wurtzite ZnS, +1.2% biaxial strain parallel to (0001) by HSE06@PBE -> computed bandgap energy 3.15 eV [measured: unstrained ZnS (2H, P63mc): band gap 3.91 eV (2 K, gap at Gamma)]
HgGeTe2, 2D form, +1.2% equibiaxial in-plane strain by HSE06 hybrid DFT -> computed bandgap energy 0.39 eV
RbF in P6_3/mmc by HSE06@PBE -> computed bandgap energy 6.84 eV [measured: RbF (Fm-3m): band gap 10.4 eV]
defect chalcopyrite CdAl2Te4, +3% biaxial strain parallel to (001), zero out-of-plane strain by HSE06 hybrid DFT -> computed bandgap energy 2.50 eV
Re4SSeTe6 in P3m1 by GGA-PBEsol -> computed bandgap energy 0.00 eV
NiAg2Al3 in P4/mmm, -0.75% biaxial strain parallel to (001) by RPBE -> computed bandgap energy 0.00 eV
CsLaO2 in P6_3/mmc by HSE06@PBE -> computed bandgap energy 4.40 eV
Al, at p = 16 GPa by GGA-PBE -> computed bandgap energy 0.00 eV [measured: Al (Fm-3m) at ambient pressure: band gap 0 eV (a metal, no gap)]